DFT results

When the Langmuir–Hinshelwood step cyclo[CCHCHCHCHCH](a) + O(a) → cyclo[CCCHCHCHCH](a) + OH(a) over Ru(0001) is calculated with rev-vdW-DF2, the d(C–H) at the transition state for the bond being cleaved is 2.11 Å, the dTS(H-O), forming bond is 0.99 Å, the abs(ν_imag) at the TS, rigid slab is 57 cm-1, the net adsorbate charge at the transition state from Bader analysis is -1.19 e and the ΔE_ZPE‡ for the forward reaction is -0.05 eV.
When CH₂CHC(O)CCHC* + O* → CHCHC(O)CCHC* + OH* on Mo(110) is calculated with rev-vdW-DF2, the d(C–H) at the transition state for the bond being cleaved is 1.57 Å, the dTS(H-O), forming bond is 1.24 Å, the abs(ν_imag) at the TS, rigid slab is 1494 cm-1, the net adsorbate charge at the transition state from Bader analysis is -3.73 e and the ΔE_ZPE‡ for the forward reaction is -0.18 eV.